crystal, space group, functional, result
Ni7Pt3Fe4, P4/mmm, PBEsol, elastic constant C13 182.8 GPa; elastic constant C33 295.5 GPa; elastic constant C44 125.5 GPa; largest spin moment on one atom 2.715 μB; Poisson's ratio (Hill average) 0.312
V2Ag2MgBaO8, P-3, PBEsol, elastic constant C13 60.94 GPa; elastic constant C33 114.3 GPa; elastic constant C44 32.10 GPa; Poisson's ratio (Hill average) 0.339
Al5B2N7, R3m, PBEsol, elastic constant C13 89.68 GPa; elastic constant C33 566.0 GPa; elastic constant C44 103.9 GPa; Poisson's ratio (Hill average) 0.294; Vickers hardness (empirical estimate) 16.27 GPa
Al3AgAs2Se2, P-4m2, PBEsol, elastic constant C13 54.01 GPa; elastic constant C33 92.80 GPa; elastic constant C44 29.06 GPa; Poisson's ratio (Hill average) 0.329